Calculated properties

r2SCAN meta-GGA gives the (111) facet of Ni4 Pt1 U1 (space group F-43m) (remark: on the Pt side of (111), O next to Ni and U, H to Ni and Pt) a r2SCAN dissociative adsorption energy of H2O (adjacent fragments) of -1.55 eV.

r2SCAN meta-GGA gives the (100) facet of Ga1 Nb6 Sn1 (space group Pm-3) (remark: on the Nb side of (100), next to Nb) a r2SCAN dissociative adsorption energy of H2O (adjacent fragments) of -2.39 eV.

r2SCAN meta-GGA gives the (110) facet of Ge1 Os1 Ti1 (space group Ima2) (remark: on the Ti2Os side of (110), O next to Ti, H to Os and Ti) a r2SCAN dissociative adsorption energy of H2O (adjacent fragments) of -3.25 eV.

r2SCAN meta-GGA gives the (301) surface of Co4Pd5 (space group I4/mmm) (remark: on (301), next to Co and Pd) a r2SCAN dissociative adsorption energy of H2O (adjacent fragments) of -0.48 eV.

r2SCAN meta-GGA gives the (010) facet of B2 Li1 Ru2 (space group Cmmm) (remark: on the Li side of (010), O next to Li, H to Ru) a r2SCAN dissociative adsorption energy of H2O (adjacent fragments) of -2.16 eV.

r2SCAN meta-GGA predicts that the (10-10) facet of Nb2AlC MAX phase (remark: on (10−10), O next to Nb, H to Al and Nb) has a r2SCAN dissociative adsorption energy of H2O (adjacent fragments) of -1.87 eV.

r2SCAN meta-GGA predicts that the (001) facet of Ba8 Bi4 O3 (space group I4/mmm) (remark: on the Ba side of (001), O next to Ba, H to Bi) has a r2SCAN dissociative adsorption energy of H2O (adjacent fragments) of -0.21 eV.

r2SCAN meta-GGA gives the (110) facet of Mo3 Ta2 (space group I4/mmm) (remark: on (110), next to Mo and Ta) a r2SCAN dissociative adsorption energy of H2O (adjacent fragments) of -2.86 eV.

r2SCAN meta-GGA gives the (112) facet of Ba1 In1 Pb2 Zn1 (space group I4mm) (remark: on the In side of (112), next to Ba and In) a r2SCAN dissociative adsorption energy of H2O (adjacent fragments) of -0.77 eV.

r2SCAN meta-GGA predicts that the (01-18) facet of N4 Ti1 Zr3 (space group R-3m) (remark: on (01−18), O next to Zr, H to N) has a r2SCAN dissociative adsorption energy of H2O (adjacent fragments) of -1.10 eV.

r2SCAN meta-GGA predicts that the (11-20) facet of Ga1 Mn3 V2 (space group P-3m1) (remark: on (11−20), next to Mn and V) has a r2SCAN dissociative adsorption energy of H2O (adjacent fragments) of -1.71 eV.

r2SCAN meta-GGA gives the (111) facet of L12 CoPd3 (remark: on (111), next to Co and Pd) a r2SCAN dissociative adsorption energy of H2O (adjacent fragments) of -0.43 eV.

r2SCAN meta-GGA predicts that the (102) facet of B1 Ge1 Ta4 (space group P4/mcc) (remark: on (102), next to Ta) has a r2SCAN dissociative adsorption energy of H2O (adjacent fragments) of -3.67 eV.

r2SCAN meta-GGA gives the (311) facet of Hf1 Ir1 Zr1 (space group Fmmm) (remark: on (311), O next to Hf and Zr, H to Hf and Ir) a r2SCAN dissociative adsorption energy of H2O (adjacent fragments) of -3.36 eV.

r2SCAN meta-GGA predicts that the (121) facet of Ag2 Cu3 (space group P4/m) (remark: on (121), next to Ag and Cu) has a r2SCAN dissociative adsorption energy of H2O (adjacent fragments) of -0.14 eV.

r2SCAN meta-GGA predicts that the (114) facet of Co4 Fe3 Si1 (space group I4/mmm) (remark: on (114), next to Co and Fe) has a r2SCAN dissociative adsorption energy of H2O (adjacent fragments) of -1.28 eV.

r2SCAN meta-GGA predicts that the (0001) surface of Ni2Si3 (space group P63/mmc) (remark: on (0001), O next to Si, H to Ni) has a r2SCAN dissociative adsorption energy of H2O (adjacent fragments) of -1.23 eV.

r2SCAN meta-GGA predicts that the (0001) surface of Tb2Cd7 (space group P-3m1) (remark: on (0001), next to Cd and Tb) has a r2SCAN dissociative adsorption energy of H2O (adjacent fragments) of -0.33 eV.

r2SCAN meta-GGA predicts that the (0001) facet of Al8 Ca1 Mg3 (space group P3m1) (remark: on the Mg side of (0001), next to Al and Mg) has a r2SCAN dissociative adsorption energy of H2O (adjacent fragments) of -1.50 eV.

r2SCAN meta-GGA gives the (10-10) facet of B8 Nb7 Ru6 (space group P6/m) (remark: on (10−10), next to Nb and Ru) a r2SCAN dissociative adsorption energy of H2O (adjacent fragments) of -2.80 eV.

r2SCAN meta-GGA predicts that the (010) surface of NbMnB3 (space group Cmcm) (remark: on (010), next to Mn) has a r2SCAN dissociative adsorption energy of H2O (adjacent fragments) of -0.31 eV.

r2SCAN meta-GGA predicts that the (11-1) surface of Hf3TiN (space group C2/m) (remark: on (11−1), O next to Hf, H to Hf and Ti) has a r2SCAN dissociative adsorption energy of H2O (adjacent fragments) of -3.91 eV.

r2SCAN meta-GGA gives the (210) facet of CoB (cobalt monoboride) (space group Pnma) (remark: on (210), O next to B and Co, H to Co) a r2SCAN dissociative adsorption energy of H2O (adjacent fragments) of -0.63 eV.

r2SCAN meta-GGA gives the (010) facet of As2 Ba1 Rh1 (space group Cmcm) (remark: on the second side of (010), O next to Ba and Rh, H to As) a r2SCAN dissociative adsorption energy of H2O (adjacent fragments) of -1.31 eV.